At the PBE0-D3(BJ) on r2SCAN+rVV10 geometries level, the reaction Si-O + HBr → Si-Br + H-O of one molecule with one Si-O bond in amorphous SiO2 (at one 1.62 Å bond picked for a low product, with the attacked Si bonded to 4 O, and the leaving O to 2 Si at an angle of 143° to the bond) (remark: not checked against measurements; a learned potential made the glass) shows a relative energy ΔE of the reactant complex (free gas + empty glass = 0) of -0.33 eV.
At the PBE0-D3(BJ) on r2SCAN+rVV10 geometries level, the reaction Si-O + H2O → Si-OH + H-O of one molecule with one Si-O bond in amorphous Hf2Si2O5N2 (at one 1.59 Å bond picked as typical, with the attacked Si bonded to 3 O and 1 N, and the leaving O to 2 Si at an angle of 171° to the bond) (remark: not checked against measurements; a learned potential made the glass; other bonds change too; the search is unsure in glasses with a metal) shows a relative energy ΔE of the reactant complex (free gas + empty glass = 0) of -1.67 eV.
At the r2SCAN on r2SCAN+rVV10 geometries level, the reaction Si-O + NH3 → Si-NH2 + H-O of one molecule with one Si-O bond in OSG (SiCOH) with one methyl group per three Si atoms (modeled as Si₃₀C₁₀O₅₅H₃₀) (at one 1.63 Å bond in a bridge with Si–O–Si angle 151°, chosen for an energetically low product, nearest neighbours 3 O and 1 C for the attacked Si and 2 Si for the leaving O) (remark: not checked against measurements; the glass is a bond-switching model) shows a relative energy ΔE of the reactant complex (free gas + empty glass = 0) of -0.04 eV.
At the r2SCAN+rVV10 level, the reaction B-O + H2O → B-OH + H-O of one molecule with one B-O bond in amorphous Si₂₈B₆P₄O₇₅ (BPSG, 3 B : 2 P : 14 Si) (single site picked for low TS energy, d(B–O) = 1.37 Å, attacked B coordination 3 O, leaving O coordination 1 B + 1 Si, ∠B–O–Si = 123°) (remark: not checked against measurements; the glass is a bond-switching model) shows a relative energy ΔE of the reactant complex (free gas + empty glass = 0) of -0.73 eV.
According to rev-vdW-DF2 on r2SCAN+rVV10 geometries, the reaction Si-O + H2 → Si-H + H-O of one molecule with one Si-O bond in Si₃₂C₁₆O₄₈H₃₂ supercell representing OSG (SiCOH) with one CH₂ bridge per three oxygen bridges (for one representative 1.63 Å Si–O bond, attacked Si coordinated by 4 O, leaving O by 2 Si, Si–O–Si angle 144°) (remark: not checked against measurements; the glass is a bond-switching model) has a relative energy ΔE of the reactant complex (free gas + empty glass = 0) of -0.12 eV.
According to r2SCAN on r2SCAN+rVV10 geometries, the reaction Si-F + HCl → Si-Cl + HF of one molecule with one Si-F bond in FSG (SiOF) with 7 at.% F (modeled as Si₃₆F₈O₆₈) (for one representative 1.58 Å bond, attacked Si with Si–F 1.58 Å and Si–O 1.60, 1.60 and 1.63 Å, leaving F bonded to 1 Si) (remark: not checked against measurements; the glass is a bond-switching model) has a relative energy ΔE of the reactant complex (free gas + empty glass = 0) of 0.00 eV.
According to r2SCAN+rVV10, the reaction Si-H + H2 → Si-H + H2 of one molecule with one Si-H bond in hydrogenated amorphous silicon carbonitride (SiCN:H) with 39% H (modelled as Si36N22C28H54) (at one 1.49 Å bond picked for a low transition state, with the attacked Si bonded to 1 H, 2 N and 1 C, and the leaving H to 1 Si) (remark: not checked against measurements; the glass is a bond-switching model) has a relative energy ΔE of the reactant complex (free gas + empty glass = 0) of -0.11 eV.
According to rev-vdW-DF2 on r2SCAN+rVV10 geometries, the reaction Si-CH3 + HF → Si-F + CH4 of one molecule with one Si-CH3 bond in organosilica glass (SiCOH) with Si:CH3 = 3:2 (model composition Si₂₇C₁₈O₄₅H₅₄) (one bond selected for low ETS, r = 1.83 Å, θ(Si–C–X) = 109°/110°/113°, nearest neighbors of attacked Si: 3 O and 1 C, of leaving C: 3 H and 1 Si) (remark: not checked against measurements; the glass is a bond-switching model) has a relative energy ΔE of the reactant complex (free gas + empty glass = 0) of -0.33 eV.